Calculated properties

Task: estimate the TASK result for C_i near the SiO2/4H-SiC(1-100) interface (1.0 Å into amorphous SiO2 from interface 1, bonded to 1 C + 1 O at charge +2 and to 1 O at charge -2) (remark: one site in one model; includes a wider rearrangement of the stack; its rebonding leaves an atom further out short of a bond; the same calculation in HSE06 missed its lab check).
Answer: transition level above valence band of 4H-SiC (+1/0) 1.12 eV and transition level above valence band of 4H-SiC (0/-1) 2.60 eV